gaseous guan, name: the neutral radical of the N,N'-diisopropyl-2-dimethylamidoguanidinato ligand
functional: ωB97M-V//ωB97X-D3(BJ)
adiabatic electron affinity: 2.02 eV

gaseous AlHF2, name: difluorohydridoaluminium
functional: ωB97M-V//ωB97X-D3(BJ)
remark: not checked against measurements
adiabatic electron affinity: 0.40 eV
vertical detachment energy (VDE) of the anion: 1.35 eV

gaseous Al(tBu)3, name: tris(tert-butyl)aluminium
functional: PBE0-D3(BJ)//ωB97X-D3(BJ)
remark: not checked against measurements
adiabatic electron affinity: 0.43 eV
vertical detachment energy (VDE) of the anion: 1.05 eV

gaseous MoF(NH2), name: amidofluoromolybdenum
functional: r2SCAN-D4//ωB97X-D3(BJ)
remark: not checked against measurements; a ground state's spin is unsure
adiabatic electron affinity: 0.46 eV
vertical detachment energy (VDE) of the anion: 0.50 eV

gaseous Mo(O)H, name: hydridooxomolybdenum
functional: ωB97M-V//ωB97X-D3(BJ)
remark: not checked against measurements; a ground state's spin is unsure
adiabatic electron affinity: 1.19 eV
vertical detachment energy (VDE) of the anion: 1.28 eV

gaseous Si(NH2), name: amidosilicon
functional: r2SCAN-D4//ωB97X-D3(BJ)
remark: not checked against measurements; a ground state's spin is unsure; the ion is at best metastable
adiabatic electron affinity: 0.17 eV
vertical detachment energy (VDE) of the anion: 0.44 eV

gaseous ZnH(OiPr), name: hydrido(isopropoxo)zinc
functional: ωB97M-V//ωB97X-D3(BJ)
remark: not checked against measurements; the ion is at best metastable
adiabatic electron affinity: -0.08 eV
vertical detachment energy (VDE) of the anion: 0.85 eV

gaseous CS2, name: carbon disulfide
functional: PBE0-D3(BJ)//ωB97X-D3(BJ)
remark: not checked against measurements
adiabatic electron affinity: 0.51 eV
vertical detachment energy (VDE) of the anion: 1.37 eV